dissociative electron attachment to gas-phase CCl₂Br yielding CClBr⁻ + Cl by B2GP-PLYP-D3(BJ)//ωB97X-D3(BJ) (remark: not checked against measurements) -> thermochemical onset at 0 K 1.14 eV
dissociative electron attachment to gas-phase NbBr₃ yielding NbBr₂⁻ + Br by CCSD(T)//ωB97X-D3(BJ) (remark: not checked against measurements; a ground state's spin is unsure) -> thermochemical onset at 0 K 2.00 eV
polar dissociation of an isolated IrI(CO)₃ molecule to Ir(CO)₃⁺ and I⁻ by electron impact by r²SCAN-D4//ωB97X-D3(BJ) (remark: not checked against measurements) -> thermochemical onset at 0 K 7.86 eV
process GeH₂(CF₃)(g) + e⁻ → GeH(CF₃)(g) + H⁺(g) + 2e⁻ by PBE0-D3(BJ)//ωB97X-D3(BJ) (remark: not checked against measurements) -> thermochemical onset at 0 K 15.96 eV
polar dissociation of an isolated SiOF(OH) molecule to SiOF⁺ and OH⁻ by electron impact by B2GP-PLYP-D3(BJ)//ωB97X-D3(BJ) (remark: not checked against measurements) -> thermochemical onset at 0 K 13.57 eV
gas-phase dissociative electron attachment e⁻ + TeH(SiMe3) → TeH + SiMe3⁻ by ωB97M-V//ωB97X-D3(BJ) (remark: not checked against measurements) -> thermochemical onset at 0 K 2.02 eV
gas-phase dissociative electron attachment e⁻ + SnH2(OMe)2 → SnH2(OMe) + OCH3⁻ by B2GP-PLYP-D3(BJ)//ωB97X-D3(BJ) (remark: not checked against measurements) -> thermochemical onset at 0 K 1.87 eV
Sb⁺ + F + 2e⁻ channel of gas-phase SbF electron ionization by ωB97M-V//ωB97X-D3(BJ) (remark: not checked against measurements; an atom's spin-orbit lowering may be too small) -> thermochemical onset at 0 K 12.75 eV